Calculated properties

With r2SCAN, we obtain for orthorhombic CaMgH₂N₂ (space group Pnnm, No. 58) (remark: doubtful: the cell and its end members may not have kept one structure) an energy of mixing from MgHN and CaHN in the Ama2 structure of 92.63 meV/atom.

Calculations on monoclinic CaMg₃H₄N₄ (space group P2, No. 3) with HSE06 (remark: doubtful: the cell and its end members may not have kept one structure) yield an energy of mixing from MgHN and CaHN in the Ama2 structure of 53.04 meV/atom.